4H-SiC (P63mc), Ni on Si's site, 4H polytype, charge -1, spin 3/2, on the hexagonal site of Si, about C3v symmetry, nucleus: Ni with 4 C at 1.97 to 1.99 Å, part of the defect and with the most spin / HSE06 (remark: transition-metal guests' couplings missed their lab check; much of the isotropic part may be the PAW potential's error; the orbital term is left out, and may be large) / nickel-61 hyperfine coupling tensor eigenvalue closest to zero 38.9 MHz / principal component of A(⁶¹Ni) with the second-largest absolute value 38.9 MHz / ⁶¹Ni A-tensor principal value of greatest magnitude 39.4 MHz / core-polarization component of the isotropic ⁶¹Ni HFCC 47.7 MHz
β-gallium(III) oxide (C2/m, monoclinic), Ni atom occupying a Ga lattice site, charge -1, spin 1, on the Ga site with 6 O at a mean 2.00 Å, about Cs symmetry, nucleus: Ni with 6 O at 2.01 to 2.14 Å, part of the defect and with the most spin / HSE06 (remark: transition-metal guests' couplings missed their lab check; much of the isotropic part may be the PAW potential's error; the orbital term is left out, and may be large) / nickel-61 hyperfine coupling tensor eigenvalue closest to zero 65.6 MHz / principal component of A(⁶¹Ni) with the second-largest absolute value 73.0 MHz / ⁶¹Ni A-tensor principal value of greatest magnitude 81.1 MHz / core-polarization component of the isotropic ⁶¹Ni HFCC 87.0 MHz